DFT results

- Al2Ga2PAsSb2 (Amm2): LDA ΔH_mix relative to Ga4PAsSb2 (Amm2) and Al4PAsSb2 (Amm2) 4.334 meV per atom, Hill-averaged shear modulus G_H 39.16 GPa, isotropic Young's modulus in the Voigt–Reuss–Hill (VRH) scheme 98.25 GPa, max. Γ phonon freq. (computed cell) 386.3 cm^-1, Hill-averaged Poisson ratio 0.254, calculated Vickers hardness (empirical relation) 5.914 GPa